Computed values

* monoclinic HfO₂ in P2₁/c, No. 14, Pd replacing Hf (Pd_Hf), charge -3, spin 1/2, about C1 symmetry, nucleus: Pd with 4 O at 2.09 to 2.26 Å, part of the defect and with the most spin: hybrid DFT (HSE06) net spin on the atom (in its Voronoi cell) 0.770 electrons, net s spin on the atom (in its PAW sphere) -0.002 electrons, net d spin on the atom (in its PAW sphere) 0.773 electrons
* β-SiC, Sc replacing Si (Sc_Si), 3C polytype, charge 0, spin 1/2, about C3v symmetry, nucleus: Si with 4 C at 1.87 to 1.88 Å, 1.87 Å from the atom with the most spin, mean of 3 alike: hybrid DFT (HSE06) net spin on the atom (in its Voronoi cell) 0.002 electrons, net s spin on the atom (in its PAW sphere) -0.003 electrons, net p spin on the atom (in its PAW sphere) -0.006 electrons, net d spin on the atom (in its PAW sphere) 0.009 electrons